Calculated properties

hybrid DFT (HSE06) gives V(B)–Be(B) in boron nitride (BN) (space group F4̄3m, No. 216) (most favourable atomic arrangement for each defect charge) (remark: the pair may not be bound; not checked against measurements) a min eig(Pij), elastic dipole tensor, q = -2, EF − E_VBM = 0 (positive for expansion) of 7.7 eV, an elastic dipole P_mid (intermediate eigenvalue, positive for outward expansion of the crystal), charge -2, EF = VBM of 10.3 eV and a largest elastic dipole eigenvalue at charge -2, Fermi energy at the valence-band maximum (positive if the lattice expands) of 18.4 eV.
DD-r2SCAN gives Na(Zn)–Ag(Zn) in zinc(II) oxide (ZnO) (most favourable atomic arrangement for each defect charge) (remark: the pair may not be bound; not checked against measurements) a min eig(Pij), elastic dipole tensor, q = -2, EF − E_VBM = 0 (positive for expansion) of 9.9 eV, an elastic dipole P_mid (intermediate eigenvalue, positive for outward expansion of the crystal), charge -2, EF = VBM of 12.0 eV and a largest elastic dipole eigenvalue at charge -2, Fermi energy at the valence-band maximum (positive if the lattice expands) of 12.2 eV.
DFT (PBEsol) gives the Pᵢ defect in cubic boron monoarsenide (space group F4̄3m, No. 216) (at the global minimum of its migration energy profile) (remark: a rival form or path lies close; not checked against measurements) a min eig(Pij), elastic dipole tensor, q = +1, EF − E_VBM = 0 (positive for expansion) of 16.3 eV, an elastic dipole P_mid (intermediate eigenvalue, positive for outward expansion of the crystal), charge +1, EF = VBM of 17.3 eV and a largest elastic dipole eigenvalue at charge +1, Fermi energy at the valence-band maximum (positive if the lattice expands) of 35.1 eV.
DFT (r2SCAN) predicts that V(P)–Cd(In) in indium(III) phosphide (InP) (most favourable atomic arrangement for each defect charge) has a min eig(Pij), elastic dipole tensor, q = +2, EF − E_VBM = 0 (positive for expansion) of 8.0 eV, an elastic dipole P_mid (intermediate eigenvalue, positive for outward expansion of the crystal), charge +2, EF = VBM of 10.7 eV and a largest elastic dipole eigenvalue at charge +2, Fermi energy at the valence-band maximum (positive if the lattice expands) of 10.7 eV.
hybrid DFT (HSE06) predicts that Zn(Al)–Y(Al) in corundum (aluminium oxide) (most favourable atomic arrangement for each defect charge) (remark: the supercell may bias an open shell's anisotropy; not checked against measurements) has a P_min (q = 0), lowest principal value of the elastic dipole tensor Pij (P > 0 for expansion) of 21.7 eV, a second-largest principal component of the elastic dipole tensor for charge state 0 (positive if the defect expands the lattice) of 29.8 eV and a largest principal value of the elastic dipole tensor in charge state 0 (positive for lattice expansion) of 35.4 eV.
DFT (r2SCAN) gives W(Hf)–Mg(Hf) in ordered Hf₀.₅Zr₀.₅O₂ (space group Pc, No. 7) (chemically ordered alloy, most stable configuration at every charge state) (remark: the supercell may bias an open shell's anisotropy; not checked against measurements) a min eig(Pij), elastic dipole tensor, q = -1, EF − E_VBM = 0 (positive for expansion) of -6.1 eV, an elastic dipole P_mid (intermediate eigenvalue, positive for outward expansion of the crystal), charge -1, EF = VBM of -3.6 eV and a largest elastic dipole eigenvalue at charge -1, Fermi energy at the valence-band maximum (positive if the lattice expands) of -0.5 eV.
DD-r2SCAN predicts that La on Ca's site next to Na on Ca's site in CaF2 (space group Fm-3m) (in its lowest form at each charge) (remark: the supercell may bias an open shell's anisotropy; not checked against measurements) has a min eig(Pij), elastic dipole tensor, q = +1, EF − E_VBM = 0 (positive for expansion) of 4.4 eV, an elastic dipole P_mid (intermediate eigenvalue, positive for outward expansion of the crystal), charge +1, EF = VBM of 8.1 eV and a largest elastic dipole eigenvalue at charge +1, Fermi energy at the valence-band maximum (positive if the lattice expands) of 8.8 eV.
DFT (r2SCAN) predicts that Sc on Hf's site next to Ta on Hf's site in HfO2 (space group Pca21) (in its lowest form at each charge) (remark: the supercell may bias an open shell's anisotropy; not checked against measurements) has a min eig(Pij), elastic dipole tensor, q = +1, EF − E_VBM = 0 (positive for expansion) of -6.5 eV, an elastic dipole P_mid (intermediate eigenvalue, positive for outward expansion of the crystal), charge +1, EF = VBM of -3.0 eV and a largest elastic dipole eigenvalue at charge +1, Fermi energy at the valence-band maximum (positive if the lattice expands) of -1.4 eV.
DFT (r2SCAN) gives Nᵢ–N(C) in 4H-carborundum (most favourable atomic arrangement for each defect charge) (remark: not checked against measurements) a P_min (q = 0), lowest principal value of the elastic dipole tensor Pij (P > 0 for expansion) of 3.5 eV, a second-largest principal component of the elastic dipole tensor for charge state 0 (positive if the defect expands the lattice) of 5.6 eV and a largest principal value of the elastic dipole tensor in charge state 0 (positive for lattice expansion) of 30.1 eV.
DFT (r2SCAN) predicts that the Coᵢ defect in disilicon dinitride oxide (Si₂N₂O) (space group Cmc2₁, No. 36) (at the global minimum of its migration energy profile) (remark: a rival form or path lies close; the supercell may bias an open shell's anisotropy; not checked against measurements) has a P_min (q = 0), lowest principal value of the elastic dipole tensor Pij (P > 0 for expansion) of -4.4 eV, a second-largest principal component of the elastic dipole tensor for charge state 0 (positive if the defect expands the lattice) of -1.8 eV and a largest principal value of the elastic dipole tensor in charge state 0 (positive for lattice expansion) of -0.8 eV.
DD-r2SCAN predicts that Liᵢ–Zr(Si) in alpha-quartz silicon dioxide (space group P3₂21, No. 154) (most favourable atomic arrangement for each defect charge) (remark: not checked against measurements) has a min eig(Pij), elastic dipole tensor, q = +1, EF − E_VBM = 0 (positive for expansion) of 0.1 eV, an elastic dipole P_mid (intermediate eigenvalue, positive for outward expansion of the crystal), charge +1, EF = VBM of 2.0 eV and a largest elastic dipole eigenvalue at charge +1, Fermi energy at the valence-band maximum (positive if the lattice expands) of 12.8 eV.
hybrid DFT (HSE06) gives Y on Zr's site next to a vacancy of O in monoclinic ZrO2 (space group P21/c) (in its lowest form at each charge) (remark: not checked against measurements) a min eig(Pij), elastic dipole tensor, q = -1, EF − E_VBM = 0 (positive for expansion) of 2.8 eV, an elastic dipole P_mid (intermediate eigenvalue, positive for outward expansion of the crystal), charge -1, EF = VBM of 5.0 eV and a largest elastic dipole eigenvalue at charge -1, Fermi energy at the valence-band maximum (positive if the lattice expands) of 9.0 eV.